crystal	symmetry	case	theory	N(E) within ~0.2 eV of E$_F$ [states/eV per atom]
WTa2CO2	Amm2	at the lattice parameters of Ta2WCN2	HISS+SOC	0.362
SrMgCu$_2$Ge$_2$	P$\bar{3}$m1	in the SrMgZn$_2$Ge$_2$ lattice	PBEsol+D3	0.485